{"formula": "gaseous Mo(NtBu)2", "case": "name: bis(tert-butylimido)molybdenum", "xc": "PBE0-D3(BJ)//ωB97X-D3(BJ)", "remark": "not checked against measurements", "anion vertical detachment energy [eV]": 1.75}